DFT results

When the reaction SiCl4* → SiCl3* + Cl* on Sc/Si-terminated ScSi(010) (axes c < a < b) is calculated with harmonic transition-state theory on optB88-vdW//rev-vdW-DF2 (remark: the same calculation in rev-vdW-DF2 missed its lab check on barriers; it probably has a faster way to split; no saddle, as the path falls straight to the products; a reactant or product has no intact minimum), the log10 of the backward rate constant in site⁻¹ s⁻¹ at 300 °C and unit coverages is -21.4. We ran harmonic transition-state theory on rev-vdW-DF2 on the elementary step AlH(CH<sub>3</sub>)<sub>2</sub>* → Al(CH<sub>3</sub>)<sub>2</sub>* + H* on NiAl(110) (Al/Ni termination, CH<sub>3</sub> precoverage 7.5 nm⁻²) (A = 0.94 nm²) (remark: this method missed its lab check on clean surfaces' barriers; the layer rearranges into a higher form than its reference, and a lower one may exist; an adsorbed state may be short-lived; the layer rearranges into a lower form than its reference; the layer has a lower arrangement that the search missed; counts from the reactant's rearranged layer; the top may be too high, as its layer is in a higher form than the reactant's) and found that its log10 of the backward rate constant in site⁻¹ s⁻¹ at 300 °C and unit coverages is 9.1. When the surface reaction HCOOH_ads → CHOH_ads + O_ads on Ru(0001) with 5.9 × 10¹⁴ cm⁻² of preadsorbed Cl (A = 1.02 nm²) is calculated with harmonic transition-state theory on r2SCAN+rVV10//rev-vdW-DF2 (remark: the same calculation in rev-vdW-DF2 missed its lab check on clean surfaces' barriers; an adsorbed state may be short-lived), the log10 of the backward rate constant in site⁻¹ s⁻¹ at 300 °C and unit coverages is 4.8. We ran harmonic transition-state theory on r2SCAN+rVV10//rev-vdW-DF2 on the reaction CH3CCHNCH3* → CH3NCHCCH2* + H* on Al/Cu-terminated θ-CuAl2(101) (remark: the same calculation in rev-vdW-DF2 missed its lab check on barriers) and found that its log10 of the backward rate constant in site⁻¹ s⁻¹ at 300 °C and unit coverages is 1.9.